## WSi₂ (C11b), (103)[010] symmetric tilt GB, Ru on Si site, solute coverage of one atom per 1.00 nm²
r²SCAN results
remark: not checked against measurements
change in Griffith work of interfacial separation per solute atom (Rice-Wang, negative if embrittling), solute at the energetically preferred site on either fracture surface: -0.35 eV
ΔW_sep (solute at its lowest-energy fracture-surface site): -0.06 J/m2
surface binding energy of the solute with respect to a substitutional site in bulk WSi₂, most stable site on either fracture surface, negative for binding: -2.49 eV

## gas-phase abstraction ScCp2Cl + SiCl3 → ScCp2 + SiCl4
ωB97M-V//ωB97X-D3(BJ) results
Eckart tunnelling correction κ for the highest-energy TS at 100 °C: 1
Eckart tunnelling correction κ for the highest-energy TS at 200 °C: 1
Eckart tunnelling correction κ for the highest-energy TS at 300 °C: 1
Eckart tunnelling correction κ for the highest-energy TS at 400 °C: 1

## amorphous InGaZnO_x (In/Ga/Zn molar ratio 1/1/2), O atom (bonded to 4 Zn; 3.33 Å from the defect) at interstitial H (charge -1; as a hydroxyl; nearest metals Zn at 2.4 Å, Zn at 2.5 Å, Zn at 2.5 Å, Ga at 2.5 Å and Zn at 2.9 Å)
LAK on r2SCAN geometries results
remark: such values missed their lab check; a learned potential made the glass; it may ionize in a larger cell; metals trap two of the electrons, and in HSE06 such forms are almost never as stable as charge +1
C_Q(¹⁷O): 1.51 MHz

## a-In-Ga-O (cation ratio In:Ga = 1:1), In atom (bonded to 5 O; 3.07 Å from the defect) (the higher in coupling of 2 such) at interstitial H (charge -1; as H on metal; nearest metals Ga at 1.7 Å, Ga at 2.0 Å, In at 3.1 Å, In at 3.1 Å and In at 3.3 Å)
LAK on r2SCAN geometries results
remark: such values missed their lab check, which had only other elements; a learned potential made the glass; usually not the lowest form at this charge
QCC C_Q for In-115: 180 MHz